Calculated properties

- Ge dangling bond (backed by three Ge) with added H near the interface of nitrided GeO2 on Ge(001), distance from interface 1 into the Ge: 0.9 Å: HSE06 (remark: one site in one model; a lower structure may be missing; not checked against measurements) defect binding energy (positive if binding is favorable) relative to H_i placed 7.2 Å inside the Ge, with the Fermi energy at the VBM of Ge 1.99 eV, binding energy relative to interstitial H at a depth of 7.2 Å in the Ge (positive if bound) with the Fermi level at Ge midgap 1.99 eV, binding energy with respect to the hydrogen interstitial 7.2 Å deep in the germanium (positive when bound) for a Fermi level at the germanium conduction band edge 1.35 eV